Calculated properties

Q: What does PBEsol give for neutral In on the As site (In_As) (site 2 of 2) in monoclinic In5NP2As2 (space group Cm, #8) (30-atom supercell, referenced to the pure elements)?
A: The defect formation energy is 1.81 eV.

Task: estimate the r²SCAN result for a neutral vacancy on the Nb sublattice (V_Nb) in layered lithium niobite (32-atom supercell, referenced to the pure elements).
Answer: defect formation energy 3.91 eV

Q: What does vdW-DF-cx give for a neutral Li interstitial (Li_i) in monoclinic GeSi5N8 (space group Pm, #6) (28-atom supercell, referenced to the pure elements) (remark: doubtful: it includes the strain energy of another functional's geometry)?
A: The defect formation energy is 1.67 eV.

Q: What does PBE+D3 give for a neutral H interstitial in CsKAg4Cl4IBr (space group Pm) (24-atom cell, from the pure elements) (remark: doubtful: it includes the strain energy of another functional's geometry)?
A: The defect formation energy is 0.94 eV.

Task: estimate the LDA result for a neutral Al interstitial (Al_i) in trigonal AlGa5N4As2 (space group P3m1, #156) (36-atom supercell, referenced to the pure elements) (remark: doubtful: it includes the strain energy of another functional's geometry).
Answer: defect formation energy 0.40 eV

Q: What does SevenNet-l3i5 (machine-learned potential) give for a neutral H interstitial (H_i) in tetragonal TaScBa2O6 (space group P4/mmm, #123) (30-atom supercell, referenced to the pure elements)?
A: The defect formation energy is 2.97 eV.

Task: estimate the SevenNet-l3i5 (machine-learned potential) result for a neutral O interstitial (O_i) in monoclinic BaSrTi2O6 (BST50) (space group Cm, #8) (30-atom supercell, referenced to the pure elements).
Answer: defect formation energy 1.40 eV

Task: estimate the PBE+D3 result for neutral Al on the N site (Al_N) in 2H-aluminum nitride (36-atom host supercell, Al-rich regime) (remark: doubtful: it includes the strain energy of another functional's geometry).
Answer: defect formation energy 8.43 eV

Q: What does r²SCAN+D3(BJ) give for a neutral S interstitial in Mo4S3Se5 (space group P3m1) (36-atom cell, from the pure elements)?
A: The defect formation energy is 1.42 eV.

Task: estimate the PBEsol+D3(BJ) result for neutral S on the Se site (S_Se) (site 3 of 3) in trigonal GaIn3Se3S (space group P3m1, #156) (32-atom supercell, referenced to the pure elements) (remark: doubtful: it includes the strain energy of another functional's geometry).
Answer: defect formation energy -0.35 eV

Task: estimate the PBE+D3 result for a neutral O vacancy (site 3 of 3) in MgGeO3 (space group C2/m) (30-atom cell, from the pure elements) (remark: doubtful: it includes the strain energy of another functional's geometry).
Answer: defect formation energy 3.42 eV

Q: What does PBE+D3(BJ) give for a neutral Cu interstitial (Cu_i) in zinc-blende indium arsenide (32-atom host supercell, In-rich regime) (remark: doubtful: it includes the strain energy of another functional's geometry)?
A: The defect formation energy is 1.68 eV.

Task: estimate the PBE+D3(BJ) result for neutral P on the In site (P_In) in orthorhombic AlInPSb (space group Pmm2, #25) (32-atom supercell, referenced to the pure elements) (remark: doubtful: it includes the strain energy of another functional's geometry).
Answer: defect formation energy 1.63 eV

Q: What does PET-OMat-S (machine-learned potential) give for a neutral Zr vacancy in ZrN (space group P63/mmc) (36-atom cell, N-rich)?
A: The defect formation energy is 0.46 eV.

Q: What does r²SCAN+D3(BJ) give for a neutral Hf vacancy in HfTaSe4 (space group P-3m1) (24-atom cell, from the pure elements)?
A: The defect formation energy is 7.35 eV.

Q: What does PBE give for a neutral La vacancy in La2PbSnO6 (space group R-3) (30-atom cell, from the pure elements)?
A: The defect formation energy is 9.31 eV.

Q: What does PET-OMat-S (machine-learned potential) give for neutral In on the Sc site (In_Sc) in rhombohedral InScN2 (space group R-3m, #166) (in-plane biaxial strain of +1.6%, (0001) orientation (pseudocubic {111}), 28-atom simulation cell, elemental phases as reference)?
A: The defect formation energy is 4.54 eV.

Task: estimate the LDA result for neutral I on the P site (I_P) in cubic Ca3PI3 (space group Pm-3m, #221) (28-atom supercell, referenced to the pure elements).
Answer: defect formation energy -0.44 eV

Q: What does PBE give for a neutral Mg vacancy in MgZn3O4 (space group Pm-3m) (32-atom cell, from the pure elements) (remark: doubtful: it includes the strain energy of another functional's geometry)?
A: The defect formation energy is 7.42 eV.

Q: What does r²SCAN give for neutral P on the Sb site (P_Sb) in cubic In4SbP3 (space group P-43m, #215) (32-atom supercell, referenced to the pure elements) (remark: doubtful: it includes the strain energy of another functional's geometry)?
A: The defect formation energy is -0.67 eV.

Q: What does r²SCAN give for neutral Ga on the In site (Ga_In) (site 1 of 2) in triclinic AlGaInSb3 (space group P1, #1) (24-atom supercell, referenced to the pure elements) (remark: doubtful)?
A: The defect formation energy is 0.07 eV.

Q: What does LDA give for a neutral Mo vacancy in WMoSe4 (space group P-6m2) (24-atom cell, from the pure elements) (remark: doubtful: it includes the strain energy of another functional's geometry)?
A: The defect formation energy is 5.18 eV.

Task: estimate the PBEsol result for a neutral Nb-on-Ru antisite (14-fold site) in NbRu3Al2 (space group Cmmm) (24-atom cell, from the pure elements).
Answer: defect formation energy 1.49 eV

Q: What does PET-OMat-S (machine-learned potential) give for neutral Nb on the Ti site (Nb_Ti) in monoclinic MoNbTiSi6 (space group P2, #3) (36-atom supercell, referenced to the pure elements)?
A: The defect formation energy is 0.13 eV.